bare, unpassivated NiSi(010) (space group No. 62, Pnma setting, b shortest), Cl atom (bonded to W) of intact adsorbed WCl5, coverage 0.89 per nm² by RPBE ΔSCF on r2SCAN+rVV10 geometries (remark: not checked against measurements; the thin slab distorts; the surface is metastable, as it has a lower form; at best metastable, as a reacted form is lower; a charge-transfer final state, so the main line may lie higher) => core-level Cl 2p3/2 binding-energy shift (relative to Cl bonded to H in gaseous HCl, after adding the adsorbate-free surface's work function) -5.00 eV
clean C54-TiSi2(001), Cl atom (bonded to Ti of the surface) of reacted SiMeCl3 (split into CH3Cl2Si (on Si and Ti) and Cl (on Ti)), coverage 0.64 per nm² by PBEsol ΔSCF on r2SCAN+rVV10 geometries (remark: not checked against measurements; the thin slab distorts; the surface is metastable, as it has a lower form; other products may be lower) => core-level Cl 2p3/2 binding-energy shift (relative to Cl bonded to Si in gaseous SiMeCl3, after adding the adsorbate-free surface's work function) -4.17 eV